{"formula": "Li6NBr3", "sg": "I4/m", "case": "started as Cm", "xc": "PBE+D3(BJ)", "remark": "doubtful: it includes the strain energy of another functional's geometry", "relative total energy (I4/m phase taken as zero) [meV atom⁻¹]": 0.020}